At the HSE level, an interstitial C atom close to the interface between SiO2 and 4H-SiC(1-100) (1.0 Å into the amorphous SiO2 from interface 2, bonded to 1 C + 1 O at charge +2, bonded to 1 C + 1 O + 1 Si at charge -2) (remark: one site in one model; includes a wider rearrangement of the stack; the defect moves or rebonds away from this site; not converged with the cell's size; this method missed its lab check) shows an effective correlation energy U (charge +1) of -0.38 eV, an effective correlation energy U (charge 0) of 3.96 eV and an effective correlation energy U (charge -1) of 0.10 eV.